Calculated properties

At the rigid-ion Morse (force field) level, alpha-quartz germanium(IV) oxide (under biaxial strain of +3% in the (0001) plane) (remark: doubtful) shows a lowest optical phonon frequency at Γ (imaginary shown as negative) of 40.12 cm⁻¹. According to DFT (r2SCAN), CuGe<sub>2</sub>As<sub>3</sub> (Cm) has an electronic density of states near the Fermi level (within about 0.4 eV) of 0.109 states/eV per atom. According to r²SCAN+rVV10, ilmenite NiTiO3 (R-3) (-1% uniaxial strain along [0001]) (remark: not the ground state) has a largest local spin magnetic moment μ<sub>spin</sub> of 1.650 Bohr magnetons, a strain energy per atom of 0.712 meV atom⁻¹ and a uniaxial normal stress (compression negative) of -2.293 GPa. Experimentally, unstrained NiTiO3 (trigonal, R-3) has an ordered moment of 2.2 μB (for Ni, 4.2 K). At the DFT (r2SCAN) level, La<sub>6</sub>MoO<sub>12</sub> (R-3) (pressurized to 4 GPa) shows an average volume per atom of 15.5 Å3/atom. At the DFT (r2SCAN) level, Sr<sub>2</sub>ScAlO<sub>6</sub> (Fm-3m) shows an intrinsic resistivity at 300 K of 31.8 μΩ-cm. According to r²SCAN+D3(BJ)-ATM, RbCdInBr<sub>6</sub> (P312) has an average volume per atom of 35.9 Å3/atom. According to DFT (r2SCAN), CsTlCu<sub>2</sub>Br<sub>3</sub>Cl (P1) (under biaxial strain of +1.2% in the (001) plane) has a lattice parameter along the a axis of 6.831 angstrom, a lattice parameter b of 7.134 angstrom, a c lattice constant of 7.132 angstrom, a density of 4.459 g/cc, a nearest-neighbor distance averaged over all atoms of 2.478 angstrom and a shortest Cl–neighbor distance in the first coordination shell of 2.125 angstrom. According to DFT (r2SCAN), Cs<sub>2</sub>CaTeS (Ima2) has a formation energy from the elements of -1.59 eV/atom. At the BEEF-vdW level, ScHf<sub>3</sub>O<sub>2</sub>S<sub>2</sub> (P3m1) shows an electronic density of states near the Fermi level (within about 0.2 eV) of 0.575 states/eV per atom. At the PET-MAD-S 1.6 (machine-learned potential) level, Al6P3AsSb2 (P3m1) (+0.5% uniaxial strain along [0001]) shows an average volume per atom of 23.8 Å3/atom. According to DFT-PBEsol, Cd<sub>2</sub>Zn<sub>4</sub>SeTe<sub>5</sub> (P3m1) (remark: without LO-TO splitting) has a highest optical phonon frequency at Γ of 218 cm⁻¹. At the AM05 level, TiNbSi<sub>2</sub> (Immm) (with the lattice vectors of TiVSi<sub>2</sub>) shows a calculated band-gap energy of 0.00 eV. At the DFT (r2SCAN) level, HfZr<sub>5</sub>C (Cm) shows a formation energy from the elements of -0.27 eV/atom. At the DFT (r2SCAN) level, Sc<sub>2</sub>RuIn (P4/mmm) shows a formation energy from the elements of -0.68 eV/atom. At the DFT-PBEsol level, Ti<sub>3</sub>NbCN<sub>3</sub> (P4/mmm) shows an average volume per atom of 9.8 Å3/atom. According to hybrid DFT (HSE06), MgHgSn<sub>2</sub>As<sub>3</sub>P (P1) ((001)-plane biaxial strain: +2.25%, cell clamped out of plane) has a calculated band-gap energy of 0.41 eV.